[r²SCAN+rVV10] one H2 molecule on free-standing graphene with a four-atom hole (one C and its three neighbours), transition-state structure for through-plane transport: widening of the opening (mean in-plane move of the nearest atoms away from the guest) = 0.02 Å, largest displacement of an atom of the sheet = 0.03 Å, deformation energy of the sheet = 0.03 eV
[r²SCAN+rVV10] one Ar atom on free-standing monolayer 1H-MoS2 with a vacancy of one Mo and three of its S neighbours (cut from the upper face), at the bottom of its well within the hole (remark: the defect has reconstructed, with an atom moved to another site): widening of the opening (mean in-plane move of the nearest S atoms away from the guest) = 0.00 Å, largest displacement of an atom of the sheet = 0.01 Å, net spin moment = 0.00 μB
[r²SCAN+rVV10] single Ar atom on free-standing graphene, divacancy with 4 rim C → O substitutions, transition-state structure for through-plane transport: widening of the opening (mean in-plane move of the nearest C atoms away from the guest) = 0.05 Å